Formula  Symmetry  System  Functional  Remark  Result  measured
Ta2NbPd6Al3  Cmmm  -  HISS+SOC  -  DOS within ~0.4 eV of EF 0.453 states/eV per atom; formation energy referenced to the P4/mmm phases of NbPd2Al and TaPd2Al -2.578 meV per atom  -
Mo3Ru2Cu3  Amm2, #38  -  PET-MAD-S 1.6 (machine-learned potential)  -  heat of formation 0.28 eV/atom  -
Ga6P2AsSb3  P3m1, #156  -  vdW-DF-cx  doubtful: it includes the strain energy of another functional's geometry  heat of formation -0.17 eV/atom  -
Cu2AuIn  P4/mmm, #123  -  r2SCAN  -  wavenumber of the lowest-lying optical phonon at the Brillouin zone centre (negative if imaginary) 57.56 cm⁻¹  -
KMg4SbBi2  P4/mmm, #123  -  LDA  -  CBM effective mass 0.35 mₑ  -
ZrRhPtPd  Pmmm, #47  -  MACE-MPA-0 (machine-learned potential)  -  volume 16.3 Å3/atom  -
Co2AuCu  P4/mmm, #123  -  HSE06  without LO-TO splitting  highest-frequency Γ mode without LO–TO splitting 233 cm⁻¹  -
ScGaN2  Cm  +2% uniaxial strain along [010]  HSE06  -  longest Sc bond length in the first coordination shell 2.190 angstrom; mean transverse strain ε_trans -0.687 %  -
Sc4CuAgGa6  Fmm2  -  PBEsol  -  heat of formation -0.58 eV/atom  -
wurtzite zinc oxide  -  (10-10)-plane biaxial strain: -2.4%  DD-r2SCANH  -  calculated lowest direct bandgap 3.355 eV  unstrained ZnO (P63mc): band gap = 3.34 eV
InBSb2  P-4m2, #115  -1% uniaxial strain parallel to [100]  PBEsol  -  wavenumber of the lowest-lying optical phonon at the Brillouin zone centre (negative if imaginary) 20.88 cm⁻¹  -
Ta3CuAl2  Pm  -  r2SCAN  -  DOS within ~0.2 eV of EF 0.539 states/eV per atom; Drude ħω_p (rms average over x, y and z) 3.379 eV; directionally averaged resistivity–mean free path product 17.00 10⁻¹⁶ Ω m²  -
LiZrRuSb  F-43m  -  PBEsol  -  mh* (harmonic average over directions) 0.662 mₑ; modulus of rigidity (Hill average) 73.87 GPa; Hill-averaged Young's modulus 189.7 GPa; elastic stiffness coefficient c11 216.7 GPa; elastic stiffness coefficient c12 111.5 GPa  -
Sn2Si2CGe3  Amm2, #38  at 8 gigapascals  PBEsol  -  volume 19.5 Å3/atom  -
GaAsO4  C2221  -  r2SCAN  without LO-TO splitting  highest-frequency Γ mode without LO–TO splitting 956 cm⁻¹  -
MgLa2SiO6  I4/m, #87  -  PBEsol  -  low-frequency dielectric constant 25.3  -